clean Mo(110) surface, C atom (bonded to 3 H and Pt) of intact adsorbed Pt(MeCp)Me3, adsorbed at an areal density of 0.89/nm² | PBEsol ΔSCF on r2SCAN+rVV10 geometries (remark: not checked against measurements; partly dissociated, with a bond stretched by over 18%) | C 1s binding energy plus the adsorbate-free surface's work function, minus the 1s binding energy of C bonded to 3 H and Pt in gas-phase Pt(MeCp)Me3 -1.00 eV